| compound | symmetry | theory | result |
|---|---|---|---|
| monoclinic Ga₃In₆Ag | P2₁/c | r²SCAN | resistivity × MFP, worst axis 15.7 ×10⁻¹⁶ Ω m² |
| hexagonal triiron silicide (Fe₃Si) | P6₃/mmc | r²SCAN | resistivity × MFP, worst axis 14.4 ×10⁻¹⁶ Ω m²; current spin polarisation P 70 % |
| tetragonal AlPt₄Y₂Si₃ | P4̄m2 | r²SCAN | resistivity × MFP, worst axis 24.3 ×10⁻¹⁶ Ω m² |
| monoclinic ordered Ba₀.₅Sr₀.₅As₃ | Cm | r²SCAN+rVV10 | resistivity × MFP, worst axis 754 ×10⁻¹⁶ Ω m² |
| tetragonal Pt₅Sc₄Sr | P4/mmm | r²SCAN | resistivity × MFP, worst axis 34.0 ×10⁻¹⁶ Ω m² |
| orthorhombic BiHf | Pmmn | r²SCAN+rVV10 | resistivity × MFP, worst axis 71.1 ×10⁻¹⁶ Ω m² |
| hexagonal Bi₃Ca₁₀Sb₃ | P6̄2m | r²SCAN+rVV10 | resistivity × MFP, worst axis 566 ×10⁻¹⁶ Ω m²; current spin polarisation P 4 % |
| Rb2AuCdO | P21/m | r²SCAN+rVV10 | resistivity × MFP, worst axis 243 ×10⁻¹⁶ Ω m² |
| tetragonal InMg₂Sc₃ | P4/mmm | r²SCAN | resistivity × MFP, worst axis 20.9 ×10⁻¹⁶ Ω m² |
| double hexagonal close-packed cerium | - | r²SCAN | resistivity × MFP, worst axis 9.70 ×10⁻¹⁶ Ω m² |
| tetragonal RuNb₂B₂ | P4/mbm | r²SCAN | resistivity × MFP, worst axis 14.9 ×10⁻¹⁶ Ω m² |
| NbNiAu | P-6m2 | r²SCAN | resistivity × MFP, worst axis 9.96 ×10⁻¹⁶ Ω m² |
| orthorhombic SnIn₂Rh₃Y₃ | Amm2 | r²SCAN | resistivity × MFP, worst axis 30.4 ×10⁻¹⁶ Ω m² |
| hexagonal Au₂Mg₃Ba | P6/mmm | r²SCAN | resistivity × MFP, worst axis 32.1 ×10⁻¹⁶ Ω m² |
| orthorhombic VTa₂Ti₂B₆ | Cmmm | r²SCAN | resistivity × MFP, worst axis 37.8 ×10⁻¹⁶ Ω m² |
| tetragonal BiZr₂ | I4/mmm | r²SCAN | resistivity × MFP, worst axis 32.4 ×10⁻¹⁶ Ω m² |
| monoclinic Ca₆As₂PS | P2₁/c | r²SCAN+rVV10 | resistivity × MFP, worst axis 366 ×10⁻¹⁶ Ω m²; current spin polarisation P 98 % |
| rhombohedral Ag₂Pd₁₅Ca₂ | R3̄m | r²SCAN | resistivity × MFP, worst axis 16.1 ×10⁻¹⁶ Ω m² |
| hexagonal Al₃CuIr₂Sc₃ | P6̄2m | r²SCAN | resistivity × MFP, worst axis 20.2 ×10⁻¹⁶ Ω m² |
| rhombohedral ordered MnFe₂Ge₀.₅Si₀.₅ | R3̄m | r²SCAN | resistivity × MFP, worst axis 25.4 ×10⁻¹⁶ Ω m² |
| orthorhombic GaCo₆Ti₅ | Immm | r²SCAN | resistivity × MFP, worst axis 28.5 ×10⁻¹⁶ Ω m²; current spin polarisation P 85 % |
| tetragonal Zn₂Ru₄FeGe | P4/mmm | r²SCAN | resistivity × MFP, worst axis 12.9 ×10⁻¹⁶ Ω m² |
| PtAu6In | Amm2 | r²SCAN | resistivity × MFP, worst axis 15.7 ×10⁻¹⁶ Ω m² |
| orthorhombic PtBaGe₂ | Cmcm | r²SCAN | resistivity × MFP, worst axis 47.7 ×10⁻¹⁶ Ω m² |